Computed values

At the r²SCAN+rVV10 level, Co$_2$MnNb$_4$Se$_{12}$ (C2/m) shows a g(E$_F$) of 0.22 per eV per atom.
According to r2SCAN meta-GGA, Sr$_2$ZnGe$_2$Si (P6$_3$/mmc) has a g(E$_F$) of 0.082 per eV per atom.
At the r2SCAN meta-GGA level, YTa2Al4 (I4/mmm) shows a g(E$_F$) of 0.38 per eV per atom.
According to r²SCAN+rVV10, LiMnIn4Se8 (R3m) has a g(E$_F$) of 0.21 per eV per atom.